Compound & Case & Theory & Remark & Quadrupole coupling C_Q of ⁶⁷Zn [MHz] & Field-gradient asymmetry η \\
\hline
amorphous InGaZnO4 & Zn atom (neighbours O at 1.95, 2.02, 2.04 and 2.24 Å; H at 1.82 Å; nearest metal In at 2.93 Å; 1.82 Å from the defect) at an O vacancy holding two H (charge 0; as two H on metals; the missing O was bonded to 2 In, 1 Ga and 1 Zn; nearest metals In at 2.1 Å, Zn at 2.2 Å, Ga at 2.3 Å, In at 2.6 Å and Zn at 3.0 Å) & r2SCAN & such values missed their lab check; a learned potential made the glass & -13.6 & 0.85 \\